L10-ordered MnGa by GGA-PBEsol (remark: doubtful: it includes the strain energy of another functional's geometry) -> formation energy from the elements -0.1 eV/atom
HfZrBr7Cl (P1, no. 1) by optB88-vdW -> formation energy from the elements -1.8 eV/atom